DFT results

## initially clean buckled-dimer Si(100)-p(2×2) with 16.9 F atoms added per nm², one impact of a neutral 25 eV Ar atom, perpendicular incidence, target point 0.1 Å from the highest Si, line 1.43 Å from F lying 0.7 Å above the top and 1.53 Å from F lying 0.7 Å above the top, substrate at 0 K
RPBE on r2SCAN geometries results
remark: not checked against measurements; one trajectory, not a mean
residual energy change ΔE (relaxed slab and departed species at rest minus unperturbed slab and free projectile): 3.39 eV

## fluorinated (-111) surface of monoclinic HfO2 with 18.3 fluorine atoms per square nanometer, one impact of a neutral 50 eV Ar atom, incident at 75° from the normal, on a line that passes 0.66 Å from F 1.8 Å above the top and 1.29 Å from F 1.0 Å above the top, slab at 0 K
PBEsol on r2SCAN geometries results
remark: not checked against measurements; one trajectory, not a mean
residual energy change ΔE (relaxed slab and departed species at rest minus unperturbed slab and free projectile): 1.27 eV